Simulation summary

Compound  Symmetry  Theory  Result
cubic CoFeIrZn  F4̄3m, no. 216  DFT (r2SCAN)  N_3d(EF) of Fe in states/(eV·Fe atom) 0.20; N_3d(EF) of Co in states/(eV·Co atom) 1.32; N_5d(EF) of Ir in states/(eV·Ir atom) 0.51; N_3d(EF) of Zn in states/(eV·Zn atom) 0.032
BiCrBr6  C2  r²SCAN+U+rVV10  in-plane electron effective mass 3.4 m0; density-of-states mass of conduction electrons 1.8 m0; CB effective density of states at room temperature 6e+19 cm⁻³; energy offset of the next same-spin conduction band 0.14 eV; spin splitting between the conduction band edges 1.47 eV; hole eff. mass 2.9 m0
triclinic C₂₂H₁₈F₄I₂N₂S₂  P1̄, no. 2  r²SCAN+rVV10  Vzz at the N nucleus -5.42 ×10²¹ V/m²; (Vxx − Vyy)/Vzz at the N site 0.41; abs(CQ) for N 2.68 MHz; frequency of the uppermost N NQR line 2.28 MHz; Vzz at the S nucleus -18.1 ×10²¹ V/m²; (Vxx − Vyy)/Vzz at the S site 0.97
monoclinic Cs₂MgSe₆U₂  C2/m, no. 12  hybrid DFT (HSE06)  calculated minimum direct band gap 2.06 eV
TmCd2SbO6  R3  DFT (r2SCAN)  occupation n_5p per Sb atom 1.1; antimony 5p band centre (filled states only, valence band top at zero) -4.17 eV; occupation n_2p per O atom 5.1; oxygen 2p band centre (filled states only, valence band top at zero) -1.99 eV
cubic GeMgRhRu  F4̄3m, no. 216  DFT (r2SCAN)  distance between the nearest magnesium and rhodium atoms 2.62 Å; distance between the nearest magnesium and ruthenium atoms 2.62 Å; distance between the nearest ruthenium and germanium atoms 2.62 Å
orthorhombic BMnO₄Pb  Pnma, no. 62  r²SCAN+U  c-axis hole effective mass 1.2 m0; hole effective mass along the b axis 1.2 m0; mh* along a 2.3 m0
monoclinic PtS₂Se₄Ta₂  C2/m, no. 12  r²SCAN+rVV10  DOS-weighted average of E − EF over occupied S 3p states -3.81 eV